Calculated properties

GeSi5 [P-3m1], -2% uniaxial strain along [0001] by PBEsol → calculated smallest direct gap 0.833 eV
Ca2PbO4 [I4/mmm] by GW (G0W0 from r2SCAN) → calculated smallest direct gap 3.208 eV
ordered Ta0.5Nb0.5Pt4 [Cmmm] by PET-OMAD-S (machine-learned potential) → shear modulus (Hill average) 81.77 GPa, Young's modulus (Hill average) 221.7 GPa, Poisson's ratio (Hill average) 0.356, longitudinal speed of sound in a polycrystal 4.295 km/s, transverse speed of sound in a polycrystal 2.032 km/s, elastic Debye temperature 273.7 K
WCo2Ni [I-4m2] by r2SCAN-L (remark: doubtful: it includes the strain energy of another functional's geometry) → formation energy 0.01 eV per atom
ordered Hf0.5Zr0.25Ti0.25O2 [C2/m], +0.5% biaxial strain in the (001) plane by PBEsol → calculated smallest direct gap 2.490 eV
Nb2Mo3 [R-3m] by PBEsol → volume 16.1 Å³ per atom
willemite-II Si3N4, +1% biaxial strain in the (001) plane by GFN1-xTB (tight binding) (remark: doubtful) → hole mass (harmonic mean over directions) 2.394 m_e
ordered K2PtTe1.5Se0.5 [Cm], +1.6% biaxial strain in the (100) plane by AM05 → hole mass (harmonic mean over directions) 1.478 m_e
Ba3ZnO4 [Amm2] by HSE06 → volume 22.2 Å³ per atom
ordered Ge1.5Si1.5N4 [R3], +0.75% biaxial strain in the (0001) plane by HSE06 → calculated band gap 4.46 eV
Te2SeSO8 [Cm], -0.5% uniaxial strain along [010] by TASK → mean electron effective mass 0.63 electron masses
Rh2Al3 [P-3m1] by r²SCAN → volume 15.3 Å³ per atom
BaRhIrSn2 [I-4m2] by PET-OMAD-S (machine-learned potential) (remark: without LO-TO splitting) → highest zone-center phonon frequency 213 cm⁻¹
ordered Mg0.5Hg0.5Se [C2/c] by LDA → calculated smallest direct gap 0.922 eV
SrAg2Ga3 [P6/mmm] by r²SCAN → volume 20.1 Å³ per atom
Mn2Ir3Zn [P4/mmm], on the lattice of W2Ir3Zn by PBEsol → mean distance to the nearest neighbour 2.643 Å, mean distance from the Mn site to its 12 nearest neighbours 2.693 Å
Hf3PO [Cmcm], on the lattice of Hf3PN by SevenNet-l3i5 (machine-learned potential) → shear modulus (Hill average) 64.48 GPa, Young's modulus (Hill average) 172.0 GPa, Poisson's ratio (Hill average) 0.334, longitudinal speed of sound in a polycrystal 4.542 km/s, transverse speed of sound in a polycrystal 2.268 km/s, elastic Debye temperature 304.3 K
ordered Mg0.2Zn0.8S0.2Te0.8 [I-4m2] by PBEsol → elastic constant C13 41.99 GPa, elastic constant C33 69.88 GPa, elastic constant C44 27.28 GPa, Poisson's ratio (Hill average) 0.318, longitudinal speed of sound in a polycrystal 3.969 km/s, transverse speed of sound in a polycrystal 2.052 km/s
Au8Ag3 [C2/m] by r²SCAN → density of states within about 0.4 eV of the Fermi level 0.253 states/eV per atom, shear modulus (Hill average) 25.88 GPa, Young's modulus (Hill average) 73.08 GPa, Poisson's ratio (Hill average) 0.412, longitudinal speed of sound in a polycrystal 3.245 km/s, transverse speed of sound in a polycrystal 1.255 km/s
C14H12N2O4 [P-1], +1.6% biaxial strain in the (001) plane, other dimensions held by rVV10 → calculated band gap 2.73 eV
CrW3C2N2 [P-6m2] by r²SCAN (remark: doubtful: two programs disagree under PBEsol) → extinction coefficient at 589 nm 3.795, extinction coefficient at 193 nm 2.437
LaAu [R-3m] by PET-OMat-S (machine-learned potential) (remark: doubtful: it relaxed to a cell whose proportions differ from the given one's by over 8%) → volume 30.4 Å³ per atom
ScCo2C [P6222] by LDA → density of states within about 0.4 eV of the Fermi level 0.894 states/eV per atom
Zn3GeS4 [Pmm2] by PBEsol → lowest optical phonon at the zone centre (negative if imaginary) 31.01 cm⁻¹
UCu2As2 [P-3m1] by PBEsol+U+SOC → density of states within about 0.2 eV of the Fermi level 0.923 states/eV per atom, largest spin moment on one atom 1.708 μB, largest orbital moment on one atom, in size 2.302 μB
AgCo2Sn4 [R-3m] by PBEsol+DMFT → largest lasting moment of a d shell in the paramagnet 0.137 μB, largest instantaneous moment of a d shell 1.347 μB, mass enhancement of the quasiparticles 1.268
K2Sn2O5 [C2/m] by HSE06 → calculated band gap 2.92 eV
V4Mo3Ni [P4/mmm] by PET-OMat-S (machine-learned potential) → volume 14.0 Å³ per atom
K2GeCl6 [I4/m] by PBEsol → shear modulus (Hill average) 5.58 GPa, Young's modulus (Hill average) 14.85 GPa, elastic constant C11 26.50 GPa, elastic constant C12 6.36 GPa, elastic constant C13 11.98 GPa
SrMg5Pb2O [Cm] by PBEsol → formation energy -0.62 eV per atom
NbMo [Pm-3m] by r²SCAN → density of states within about 0.2 eV of the Fermi level 0.552 states/eV per atom, mean Fermi velocity 8.773 10⁵ m/s, shear modulus (Hill average) 78.28 GPa, Young's modulus (Hill average) 210.4 GPa, elastic constant C11 393.1 GPa, elastic constant C12 140.1 GPa
Ca3PbSe4 [P4/mmm] by WC → volume 26.3 Å³ per atom